formula & symmetry & case & functional & remark & result & measured \\
\hline
Ag2InTaO5 & P4mm & at 10 GPa & SCAN & - & electronic DOS in a window of about ±0.2 eV centered on the Fermi energy 0.029 states/eV per atom & - \\
orthorhombic Pt$_{2}$Fe$_{5}$Ru & Cmmm & - & DFT-PBEsol & - & electronic DOS in a window of about ±0.2 eV centered on the Fermi energy 1.394 states/eV per atom; near-E$_{F}$ spin polarization -1.21 %; highest spin moment of any atom 2.651 μ_B & - \\
hexagonal Co$_{3}$W$_{3}$GeSi$_{2}$ & P$\bar{6}$2m & - & DFT-PBE & - & electronic DOS in a window of about ±0.2 eV centered on the Fermi energy 0.971 states/eV per atom & - \\
L10 FeNi & P4/mmm & (001) in-plane biaxial strain of -1% & DFT (LDA) & - & electronic DOS in a window of about ±0.2 eV centered on the Fermi energy 0.693 states/eV per atom; average v$_{F}$ 4.109 10⁵ m/s; near-E$_{F}$ spin polarization -16.91 %; highest spin moment of any atom 2.375 μ_B & unstrained Fe0.5Ni0.5 (alloy, Fm-3m): ordered moment = 2.6 μB (for Fe, neutron diffraction and magnetometry) \\
Bi2FeAlO6 & P4/mmm & - & LAK & - & electronic DOS in a window of about ±0.2 eV centered on the Fermi energy 0.078 states/eV per atom; near-E$_{F}$ spin polarization -11.47 % & - \\
rock-salt ScN & Fm$\bar{3}$m & - & DFT-PBEsol & - & electronic DOS in a window of about ±0.2 eV centered on the Fermi energy 0.030 states/eV per atom & - \\
FeBr2 & - & sheet, +2% biaxial strain in its plane & DFT-r2SCAN & - & electronic DOS in a window of about ±0.2 eV centered on the Fermi energy 0.960 states/eV per atom; near-E$_{F}$ spin polarization -100 %; highest spin moment of any atom 3.593 μ_B; strain-induced change in total energy 4.905 meV per atom; average in-plane stress (tensile positive) 0.975 N/m & - \\
trigonal WHfN$_{2}$ & P3m1 & - & DFT-PBEsol & - & electronic DOS in a window of about ±0.2 eV centered on the Fermi energy 0.254 states/eV per atom; average v$_{F}$ 2.351 10⁵ m/s & - \\
tetragonal RuCaO$_{3}$ & I4/mcm & keeping the SrRuO$_{3}$ lattice & DFT-PBEsol & - & electronic DOS in a window of about ±0.2 eV centered on the Fermi energy 0.633 states/eV per atom; near-E$_{F}$ spin polarization -30.63 %; highest spin moment of any atom 0.918 μ_B & - \\
monoclinic Sn$_{2}$CSi & P2$_{1}$/m & - & optB86b-vdW & - & electronic DOS in a window of about ±0.2 eV centered on the Fermi energy 0.083 states/eV per atom & - \\
hexagonal InBSi & P6$_{3}$/mmc & - & DFT-r2SCAN & - & electronic DOS in a window of about ±0.2 eV centered on the Fermi energy 0.226 states/eV per atom & - \\
tetragonal NbRuBa$_{2}$O$_{6}$ & P4/mmm & uniaxial ε_[110] = +3%, ε$_{⊥}$ = 0 & DFT-PBEsol & - & electronic DOS in a window of about ±0.2 eV centered on the Fermi energy 0.333 states/eV per atom; near-E$_{F}$ spin polarization -19.11 %; highest spin moment of any atom 0.761 μ_B; strain-induced change in total energy 10.51 meV per atom; σ$_{uniaxial}$ (tensile > 0) 8.631 GPa & - \\
tetragonal Pb$_{2}$Rh & I4/mcm & - & DFT (LDA) & - & electronic DOS in a window of about ±0.2 eV centered on the Fermi energy 0.526 states/eV per atom & - \\
monoclinic GeSi$_{6}$C & Pm & uniaxial strain ∥ [010]: +2.4% & GFN1-xTB (tight binding) & - & electronic DOS in a window of about ±0.2 eV centered on the Fermi energy 0.043 states/eV per atom; strain-induced change in total energy 4.021 meV per atom; σ$_{uniaxial}$ (tensile > 0) 2.946 GPa & - \\
ordered Hf$_{0.75}$Ti$_{0.25}$SeTe & - & sheet & DFT (LDA) & - & electronic DOS in a window of about ±0.2 eV centered on the Fermi energy 0.281 states/eV per atom & - \\
Ni2TlSe2 & I4/mmm & - & WC & - & electronic DOS in a window of about ±0.2 eV centered on the Fermi energy 0.977 states/eV per atom & - \\
TiTaRu2 & Fm-3m & on the lattice of TiTaMo2 & DFT-r2SCAN & doubtful & electronic DOS in a window of about ±0.2 eV centered on the Fermi energy 0.897 states/eV per atom & - \\
TaMoSe3Te & - & sheet, -1% biaxial strain in its plane & WC & - & electronic DOS in a window of about ±0.2 eV centered on the Fermi energy 0.597 states/eV per atom & - \\
orthorhombic PdCo$_{2}$Mn & Pmm2 & keeping the MnCo$_{2}$Ni lattice & DFT-PBE & - & electronic DOS in a window of about ±0.2 eV centered on the Fermi energy 1.402 states/eV per atom; average v$_{F}$ 1.901 10⁵ m/s; near-E$_{F}$ spin polarization 26.27 %; highest spin moment of any atom 2.075 μ_B & - \\
half-Heusler BiPtDy & - & (001) in-plane biaxial strain of -1% & DFT-r2SCAN & doubtful: the cells may be in different spin or electronic states, so their differences needn't come from the stated change & electronic DOS in a window of about ±0.2 eV centered on the Fermi energy 1.741 states/eV per atom; average v$_{F}$ 0.882 10⁵ m/s; near-E$_{F}$ spin polarization -88.31 %; highest spin moment of any atom 4.771 μ_B & - \\
tetragonal Bi$_{6}$YNa & P4/mmm & - & RPBE & - & electronic DOS in a window of about ±0.2 eV centered on the Fermi energy 0.478 states/eV per atom & - \\
monoclinic PtNbSe$_{2}$Te$_{2}$ & P2/m & external pressure of 2 GPa & PBE+D3(BJ) & - & electronic DOS in a window of about ±0.2 eV centered on the Fermi energy 0.729 states/eV per atom & - \\
rhombohedral Ga$_{3}$Sb$_{2}$PAs$_{4}$ & R3m & - & DFT-r2SCAN & - & electronic DOS in a window of about ±0.2 eV centered on the Fermi energy 0.209 states/eV per atom & - \\
tetragonal Ag$_{6}$AuPd & P4/mmm & (001) in-plane biaxial strain of -0.8% & DFT-r2SCAN & - & electronic DOS in a window of about ±0.2 eV centered on the Fermi energy 0.213 states/eV per atom; strain-induced change in total energy 0.493 meV per atom; mean biaxial stress (tension positive) -0.751 GPa & - \\